DFT results

Compound	Symmetry	System	Functional	Remark	Result	observed
Zr3As2	Pnma	r2SCAN structure, axes b < c < a	r²SCAN + SOC + Boltzmann transport with a constant relaxation time	the same calculation in r2SCAN missed its lab check on Hall coefficients for a constant mean free path; a component's sign depends on the scattering that is assumed	ordinary low-field Hall coefficient RH for B ∥ a at 295 K (negative for electrons) -7.68 ×10⁻¹⁰ m³/C; ordinary Hall effect (OHE) coefficient in a weak b-axis magnetic field at 295 K (negative for electrons) -38.5 ×10⁻¹⁰ m³/C; low-field ordinary RH (295 K, H ∥ c) 3.35 ×10⁻¹⁰ m³/C; 295 K ordinary Hall coeff. (low field, avg. over directions, − for electrons, + for holes) -14.3 ×10⁻¹⁰ m³/C	-
AlCl3 adsorbed on zinc-blende ZnS(110), with one H2S for each top Zn, a third of them split into SH and H	-	adsorbed as the whole molecule, 0.82 per square nanometre	RPBE-D3//r²SCAN+rVV10	not checked against measurements; counts from the monomer, though the vapour can be largely dimers	adsorption energy (negative if bound) -1.43 eV	-
amorphous form of InGaZnO4	-	O atom (neighbours Ga at 1.84 Å (which has 4 O), In at 2.17 Å (6 O), In at 2.21 Å (4 O); 2.61 Å from the defect) at an O vacancy (charge +1; the missing O was bonded to 3 In and 1 Ga; nearest metals In at 2.0 Å, In at 2.1 Å, In at 2.4 Å, Ga at 2.4 Å and Ga at 2.9 Å)	LAK on r²SCAN geometries	a learned potential made the glass; this form is never the stable one in HSE06	s-like net spin within the atom's PAW radius 0.006 electrons; spin-up minus spin-down p occupancy of the atom's PAW sphere 0.052 electrons	-
bixbyite In2O3	-	-	DFT (PBEsol)	-	lattice parameter a 10.170 Å	a = 10.11 Å (cubic)
amorphous In-Ga-Zn oxide (In:Ga:Zn = 10:1:1)	-	In atom (neighbours O at 2.08, 2.11, 2.21 and 2.39 Å; H at 1.80 Å; nearest metal Ga at 3.29 Å; 1.8 Å from the defect) at interstitial H (charge -1; as H on metal; nearest metals In at 1.8 Å, In at 2.7 Å, In at 2.7 Å, In at 3.1 Å and In at 3.1 Å)	LAK on r²SCAN geometries	such values missed their lab check, which had only other elements; a learned potential made the glass; usually not the lowest form at this charge	QCC C_Q for In-115 -274 MHz; EFG asymmetry parameter η 0.62	-
gas-phase dissociative ionization e⁻ + TaCl3(NMe2) → TaCl2(NMe2)⁺ + Cl + 2 e⁻	-	-	PBE0-D3(BJ)//ωB97X-D3(BJ)	not checked against measurements	thermochemical threshold at 0 K 11.06 eV	-
F-covered TiN(111) with all sites of the next N plane occupied by F	-	reaction F* + SiMe3(NMe2) → NMe2* + SiMe3F (SiMe3(NMe2) = (dimethylamino)trimethylsilane), 0.93 nm² supercell	optB88-vdW//r²SCAN+rVV10	r2SCAN+rVV10 missed its lab check on barriers; a higher saddle may lie on the way; a structure isn't fully relaxed	activation barrier from the adsorbed state 3.03 eV; energy of the transition state with respect to the separated reactants 2.38 eV	-
CH3C(CH)N* + O* → CH3C(C)N* + OH* step on the (321) surface of Mo	-	-	optB88-vdW//rev-vdW-DF2	the same calculation in rev-vdW-DF2 missed its lab check	barrier height from the separately adsorbed reactants 1.46 eV	-
reaction [Zr(OH)2(H2O)6]²⁺ + NH2OH ⇌ [Zr(NH2O)(OH)(H2O)5]²⁺ + 2 H2O in aqueous solution	-	ligand, in any protonation state: hydroxylamine	LC-ωPBE-D3(BJ)/SMD//B3LYP-D4 with no outer waters	not checked against measurements, and ωB97M-V/SMD's mean absolute error on binding constants is 8.1 log units	log Keq at 25 °C 9.0	-
the transition state for diffusion of F into the Al-terminated θ-CuAl2(001) surface	-	the most weakly bound atom of an adsorbed layer of 9.6 F atoms/nm² (7 per cell), with the others left on the surface, between its most stable site up to 2.15 Å deep and that 2.15 to 5 Å deep	rev-vdW-DF2	the layer reconstructs the surface, and other reconstructions may be lower; a whole plane shifted sideways, so it may depend on the slab's size; the saddle leads to a state with a displaced host atom	d_min(F–Al) 1.83 Å; partial charge on F from Bader analysis -1.02 e	-
freestanding (010)-oriented ZrO2 thin film 6 cation layers thick, cut from the ferroelectric orthorhombic Pca2_1 phase	-	bulk P along [001], NH3 surface density of 2 per 27 Å² on each of the two faces	one-shot HSE06 on r²SCAN+rVV10 orbitals and geometries	not checked against measurements	γ_surf (mean of both faces, relative to the crystal and free NH3 at 0 K) 0.8 J m⁻²; formation energy relative to monoclinic P21/c bulk and gas-phase NH3 at 0 K 293.8 meV per cation; total energy of the corresponding bulk phase relative to the bulk m-phase (P21/c) 62.4 meV per cation; integral adsorption energy per NH3, starting from the uncovered film (negative for exothermic uptake) -0.769 eV	-
gaseous CClI3	-	name: chlorotriiodomethane	ωB97M-V//ωB97X-D3(BJ)	not checked against measurements	IE_ad (rearranged cation structure) 9.10 eV; VEA 1.22 eV; adiabatic electron affinity (AEA) 1.88 eV; anion VDE 2.76 eV	-